Calculated properties

We ran r²SCAN+rVV10 on Cs3ZnH5 (space group I4/mcm) and found that its D_calc is 3.91 g/cc, its energy above the convex hull of competing phases is -2 meV/atom and its atomisation energy per atom is 2.09 eV per atom. When PbThF6 (space group P-6m2) is calculated with r²SCAN+rVV10, the D_calc is 8.21 g/cc, the energy above the convex hull of competing phases is 36 meV/atom and the atomisation energy per atom is 5.58 eV per atom. We ran r²SCAN+D4 on TeO2 (space group P2_12_12_1) and found that its D_calc is 5.75 g/cc and its energy above the convex hull of competing phases is -60 meV/atom. Measurements on TeO2 (paratellurite, P41212) find a density of 5.9 g/cm³ (single crystal, 293 K). When Ba2W3As3 (space group P-6m2) is calculated with r²SCAN+rVV10, the D_calc is 9.07 g/cc, the energy above the convex hull of competing phases is 67 meV/atom, the atomisation energy per atom is 5.50 eV per atom and the electronic DOS g(EF) is 0.14 per eV per atom. We ran rev-vdW-DF2 on Zr2AsTe2 (space group R-3m) and found that its D_calc is 6.62 g/cc, its energy above the convex hull of competing phases is -24 meV/atom and its electronic DOS g(EF) is 0.40 per eV per atom. We ran r2SCAN on CsKSnF4 (space group Pnma) and found that its D_calc is 4.01 g/cc, its energy above the convex hull of competing phases is 33 meV/atom and its atomisation energy per atom is 3.93 eV per atom. We ran r2SCAN on SrPdAl2 (space group Cmcm) and found that its D_calc is 4.57 g/cc, its energy above the convex hull of competing phases is -36 meV/atom, its atomisation energy per atom is 3.93 eV per atom and its electronic DOS g(EF) is 0.42 per eV per atom. When InAl3P4 (space group R3m) is calculated with r²SCAN+rVV10, the D_calc is 3.07 g/cc, the energy above the convex hull of competing phases is 23 meV/atom and the atomisation energy per atom is 4.12 eV per atom. We ran r²SCAN+rVV10 on CrSeBr (space group Amm2) and found that its D_calc is 5.05 g/cc, its energy above the convex hull of competing phases is 14 meV/atom and its atomisation energy per atom is 3.58 eV per atom. When AgCu2PSe4 (space group Pmn2_1) is calculated with r2SCAN, the D_calc is 5.54 g/cc, the energy above the convex hull of competing phases is -2 meV/atom and the atomisation energy per atom is 3.21 eV per atom. We ran r²SCAN+rVV10 on orthorhombic perovskite RbNbO3 and found that its D_calc is 5.55 g/cc, its energy above the convex hull of competing phases is -58 meV/atom and its atomisation energy per atom is 5.99 eV per atom. When K2BaCu3Sb3 (space group R-3c) is calculated with r²SCAN+rVV10, the D_calc is 4.98 g/cc, the energy above the convex hull of competing phases is 83 meV/atom, the atomisation energy per atom is 3.21 eV per atom and the electronic DOS g(EF) is 0.34 per eV per atom. When PdPt3 (space group Pm-3n) is calculated with PBE, the D_calc is 17.82 g/cc, the energy above the convex hull of competing phases is 259 meV/atom, the atomisation energy per atom is 4.85 eV per atom and the electronic DOS g(EF) is 1.81 per eV per atom. When TaNb3B4O16 (space group P-4m2) is calculated with r2SCAN, the D_calc is 5.92 g/cc, the energy above the convex hull of competing phases is 0 meV/atom and the atomisation energy per atom is 6.89 eV per atom. We ran r2SCAN on Na2ZrTeO6 (space group R-3) and found that its D_calc is 4.99 g/cc, its energy above the convex hull of competing phases is -29 meV/atom and its atomisation energy per atom is 4.96 eV per atom. When BaHg(SCN)4 (space group I-4) is calculated with r2SCAN, the D_calc is 3.32 g/cc, the energy above the convex hull of competing phases is 246 meV/atom and the atomisation energy per atom is 4.73 eV per atom. We ran r²SCAN+rVV10 on weberite-type Na2Te2O7 and found that its D_calc is 5.06 g/cc, its energy above the convex hull of competing phases is -52 meV/atom and its atomisation energy per atom is 3.91 eV per atom. We ran r2SCAN on LuMgPd2 (space group P63/mmc) and found that its D_calc is 9.08 g/cc, its energy above the convex hull of competing phases is 16 meV/atom, its atomisation energy per atom is 4.38 eV per atom and its electronic DOS g(EF) is 0.43 per eV per atom. When BaCS3 (space group R3m) is calculated with r²SCAN+rVV10, the D_calc is 3.58 g/cc, the energy above the convex hull of competing phases is 157 meV/atom and the atomisation energy per atom is 4.73 eV per atom. When Ag3TeBr (space group Cc) is calculated with PBE, the D_calc is 6.61 g/cc, the energy above the convex hull of competing phases is 34 meV/atom and the atomisation energy per atom is 2.42 eV per atom. We ran r²SCAN+rVV10 on KLaGeSe4 (space group P21) and found that its D_calc is 4.57 g/cc, its energy above the convex hull of competing phases is -25 meV/atom and its atomisation energy per atom is 4.24 eV per atom. We ran r²SCAN+rVV10 on TbAs (space group Fm-3m) and found that its D_calc is 7.91 g/cc, its energy above the convex hull of competing phases is -293 meV/atom and its electronic DOS g(EF) is 0.09 per eV per atom. We ran r2SCAN on SrMg2Pt (space group Cmcm) and found that its D_calc is 5.52 g/cc, its energy above the convex hull of competing phases is -20 meV/atom, its atomisation energy per atom is 3.37 eV per atom and its electronic DOS g(EF) is 0.54 per eV per atom. When ThCo2Ge2 (space group P4/nmm) is calculated with r2SCAN, the D_calc is 10.00 g/cc, the energy above the convex hull of competing phases is 47 meV/atom, the atomisation energy per atom is 5.15 eV per atom and the electronic DOS g(EF) is 0.67 per eV per atom. When Sb2SeI (space group P-3m1) is calculated with rev-vdW-DF2, the D_calc is 5.73 g/cc, the energy above the convex hull of competing phases is 26 meV/atom and the electronic DOS g(EF) is 0.01 per eV per atom. When Ca4IrN3 (space group Amm2) is calculated with r²SCAN+rVV10, the D_calc is 4.19 g/cc, the energy above the convex hull of competing phases is 62 meV/atom, the atomisation energy per atom is 4.70 eV per atom and the electronic DOS g(EF) is 0.09 per eV per atom. When SrPdSi (space group P2_13) is calculated with r2SCAN, the D_calc is 5.30 g/cc, the energy above the convex hull of competing phases is -59 meV/atom, the atomisation energy per atom is 4.33 eV per atom and the electronic DOS g(EF) is 0.20 per eV per atom. We ran r2SCAN on LaAuSb (space group P6_3/mmc) and found that its D_calc is 9.34 g/cc, its energy above the convex hull of competing phases is 2 meV/atom, its atomisation energy per atom is 4.42 eV per atom and its electronic DOS g(EF) is 0.04 per eV per atom. When LiMo2S4 (space group I4122) is calculated with r2SCAN, the D_calc is 4.13 g/cc, the energy above the convex hull of competing phases is 239 meV/atom, the atomisation energy per atom is 4.36 eV per atom and the electronic DOS g(EF) is 0.37 per eV per atom. When Li6SnSi2O9 (space group Cmc2_1) is calculated with r2SCAN, the D_calc is 3.19 g/cc and the atomisation energy per atom is 5.10 eV per atom. We ran r2SCAN on Rh3InH (space group Pm-3m) and found that its D_calc is 11.28 g/cc, its energy above the convex hull of competing phases is -19 meV/atom, its atomisation energy per atom is 4.44 eV per atom and its electronic DOS g(EF) is 0.71 per eV per atom. We ran r²SCAN+rVV10 on MgInGaTe4 (space group I-4) and found that its D_calc is 5.12 g/cc and its atomisation energy per atom is 3.09 eV per atom.